Computed values

Hg2SSe [R-3m, No. 166] / PBE / C33: 86.35 GPa / C44: 16.69 GPa / νH: 0.365 / longitudinal sound speed in the polycrystalline material: 3.024 km s⁻¹ / polycrystalline shear wave velocity: 1.396 km s⁻¹ / elastic Debye temperature θD: 164.2 K